{"formula": "Ag2ZnAl", "sg": "P4/mmm", "xc": "DFT-r2SCAN", "nearest neighbours (Ag–Al) [Å]": 2.73, "nearest neighbours (Ag–Zn) [Å]": 2.73}
{"formula": "Ga2 Ti8 V1", "sg": "Immm, #71", "xc": "DFT-r2SCAN", "nearest neighbours (Ti–V) [Å]": 2.44, "nearest neighbours (Ti–Ti) [Å]": 2.69, "nearest neighbours (Ti–Ga) [Å]": 2.77}
{"formula": "Bi1 Pu2 Se6 Tl3", "sg": "C2/m, #12", "xc": "r2SCAN+rVV10", "nearest neighbours (Pu–Se) [Å]": 2.92, "nearest neighbours (Bi–Se) [Å]": 2.95, "nearest neighbours (Tl–Se) [Å]": 3.26}
{"formula": "Ag3 Mn1 Zn4", "sg": "P4/mmm, #123", "xc": "DFT-r2SCAN", "nearest neighbours (Mn–Zn) [Å]": 2.68, "nearest neighbours (Ag–Zn) [Å]": 2.75}
{"formula": "Mn1 S2 Se2 Ti2", "sg": "C2/m, #12", "xc": "DFT-r2SCAN", "nearest neighbours (Ti–S) [Å]": 2.41, "nearest neighbours (Mn–S) [Å]": 2.51, "nearest neighbours (Ti–Se) [Å]": 2.65}
{"formula": "Ce1 Ni2 P2", "sg": "I4/mmm, #139", "xc": "DFT-r2SCAN", "nearest neighbours (Ni–P) [Å]": 2.27, "nearest neighbours (Ce–P) [Å]": 3.04}
{"formula": "Br2 Ca1 I2 Rb2", "sg": "I4/mmm, #139", "xc": "r2SCAN+rVV10", "nearest neighbours (Ca–Br) [Å]": 2.79, "nearest neighbours (Ca–I) [Å]": 3.10, "nearest neighbours (Rb–I) [Å]": 3.61}
{"formula": "Ba3Sr3Ca2", "sg": "Pmmm", "xc": "DFT-r2SCAN", "nearest neighbours (Sr–Ca) [Å]": 4.12, "nearest neighbours (Ba–Sr) [Å]": 4.15, "nearest neighbours (Ba–Ba) [Å]": 4.20}